Calculations on trigonal Ga3NPSb [P3m1] with PBEsol (remark: without LO-TO splitting) yield a top zone-centre optical mode of 558 cm-1.
Calculations on Cd3ZnSe3Te [Cm] (-0.75% uniaxial strain along [100]) with MACE-MPA-0 (machine-learned potential) (remark: without LO-TO splitting) yield a top zone-centre optical mode of 177 cm-1.